Calculated properties

We ran r2SCAN+rVV10 on the Na₂SrTeI₂(001) surface in P4/nmm and found that its electron affinity at the semilocal level is 2.38 eV and its ionisation energy I at the semilocal level is 4.81 eV. When Zr₃TiSn₄O₁₂ in R3̄ is calculated with DFT-r2SCAN, the bulk modulus is 30 GPa. When the ScO(311) surface in Fm3̄m is calculated with DFT-PBEsol, the E_vac − EF is 3.0 eV. When the (110) surface of Rb2NaCrF6 in Fm-3m is calculated with r2SCAN+U, the surface energy per unit area is 0.5 J/m2.